Simulation summary

Formula & Space group & Functional & Remark & Result \\
\hline
trigonal Mo$_{2}$S$_{5}$Se$_{3}$W$_{2}$ & P3m1 & GFN1-xTB (tight binding) & doubtful: it relaxed to a cell whose proportions differ from the given one's by over 8% & theoretical width of the largest electronic gap close to E$_{F}$ 0.977 eV; theoretical HOMO-LUMO gap 0.977 eV \\
intermetallic Ni4MgMnSn2 & P4/mmm & DFT (PBE) & - & D(E) averaged from about 0.4 eV below to about 0.4 eV above E$_{F}$ 0.583 states/eV per atom; spin polarisation near the Fermi level -13.55 %; largest single-site spin moment (m$_{max}$) 3.534 Bohr magnetons; Ni$_{2}$MnSn–Ni$_{2}$MgSn mixing energy (Fm-3m endmembers as reference) 1.208 meV per atom \\